Q: What does r²SCAN+SOC give for RhIn4 (space group P2/m, #10)?
A: The average DOS within approximately ±0.4 eV of the Fermi level is 0.464 states/eV per atom.

Q: What does r²SCAN give for Co2Pt3 (space group Fmmm, #69)?
A: The average DOS within approximately ±0.4 eV of the Fermi level is 0.786 states/eV per atom, the spin polarization ratio near the Fermi energy is -55.81 %, the arithmetic mean of the Voigt and Reuss shear moduli is 98.25 GPa, the isotropic Young's modulus in the Voigt–Reuss–Hill (VRH) scheme is 258.8 GPa, the max. atomic spin moment ms is 2.219 μB and the isotropic Poisson ratio (VRH) is 0.317.

Task: estimate the HSE result for an In-for-Sc substitution (In(Sc)) in ScZr4N4 (space group I4/m, #87) (1 in 4).
Answer: average DOS within approximately ±0.4 eV of the Fermi level 0.316 states/eV per atom

Task: estimate the GGA-PBEsol result for a neutral Pd-on-In antisite (next to 5 In and 6 Pd) in PdIn (space group C2/m) (30-atom cell).
Answer: average DOS within approximately ±0.4 eV of the Fermi level 0.403 states/eV per atom